HSE06 predicts that Be3WN4 in Pmn21, No. 31 has a volume of 8.8 Å³/atom.

r2SCAN+rVV10 gives the MgCN2 (100) surface in I-42d, No. 122 an ionization energy of 4.42 eV.

r2SCAN+rVV10 predicts that the (110) surface of CsW2(NO2)F14 in Pa-3 has an ionization energy of 8.86 eV.

r2SCAN predicts that MgTaN2 in R-3m has a density of 9.36 g/cm³, an energy above competing phases of 95 meV/atom, a cohesive energy of 6.07 eV/atom and a states at Fermi level of 0.25 per eV per atom.